Crystal & Symmetry & Case & Functional & Work function [eV] & expt. \\
\hline
tetragonal Nb$_2$Al & P4$_2$/mnm & (001) facet, 4 Nb termination above Nb$_6$Al$_5$ & r²SCAN & 3.69 & - \\
hexagonal Li$_2$Pt & P6/mmm & (11$\bar{2}$0) facet, half a plane of Li$_2$Pt termination above Li$_2$Pt & r²SCAN & 3.08 & - \\
rhombohedral Y$_2$NS & R$\bar{3}$m & (10$\bar{1}$1) facet, Y termination above N & r²SCAN & 3.21 & - \\
Nd2Zn5Sn & Cmcm & (010) surface, ending in Sn over 2 Nd & r²SCAN & 4.07 & - \\
cubic HoB$_{12}$ (holmium dodecaboride) & Fm$\bar{3}$m & (100) facet, 4 B termination above 4 B & r²SCAN & 5.13 & HoB12 (phase not stated): work function = 4.43 eV (compact sample, effective value at 1900 K, thermionic emission) \\
ScHf3N4 & Pm-3m & (100) surface, ending in ScHfN2 over Hf2N2 & r²SCAN & 1.84 & - \\
tetragonal Ti$_{15}$TaO$_{32}$ & P$\bar{4}$m2 & (001) facet, 4 O termination above 4 Ti, 4 O, 4 O, 4 Ti, 4 O, 4 O and Ti$_3$Ta & r2SCAN+U & 3.87 & - \\
hexagonal La$_3$AlTiS$_7$ & P6$_3$ & (11$\bar{2}$0) facet, La termination above LaS$_2$ & r²SCAN & 2.50 & - \\
C14 YOs$_2$ & - & (10$\bar{1}$1) facet, Os termination above YOs & r²SCAN & 3.52 & - \\
orthorhombic Cu$_3$AsSe$_2$S$_2$ & Fmm2 & (010) facet, Cu$_2$Se$_2$ termination above CuAsS$_2$ & r²SCAN & 5.59 & - \\
fcc neptunium dihydride & - & (100) facet, Np termination above 2 H & r²SCAN & 3.31 & - \\
tetragonal BaPd$_2$P$_2$ & P4/mmm & (101) facet, half a plane of Pd termination above P & r²SCAN & 3.61 & - \\
ThTe & Pm-3m & (111) surface, ending in Th over Te & r2SCAN+rVV10 & 2.82 & - \\
Ni2TiSn & Fm-3m & (111) surface, ending in Ni over Sn & r²SCAN & 3.99 & - \\
orthorhombic Sc$_2$TaRu$_3$ & Cmmm & (130) facet, half a plane of Ru termination above Sc$_2$Ta & r²SCAN & 3.69 & - \\
triclinic Cu$_2$ZnSnSe$_3$S & P1 & (1$\bar{1}$0) facet, CuSnSeS termination above CuSe & r²SCAN & 5.29 & - \\